Simulation summary

Compound	Case	Method	Remark	Normal distance to the central plane of the 2D layer [Å]
one Hf atom on free-standing monolayer 1H-MoSe2 with two neighbouring empty Se columns	where it lands	r2SCAN+rVV10	this method missed its lab check	1.79